With MACE-MPA-0 (machine-learned potential), we obtain for orthorhombic nickel monosilicide (space group Pmmn) (+1.2% [010] uniaxial strain) (remark: doubtful: it relaxed to a cell whose proportions differ from the given one's by over 8%) a lowest optical phonon at the zone centre (negative if imaginary) of 153.9 cm⁻¹.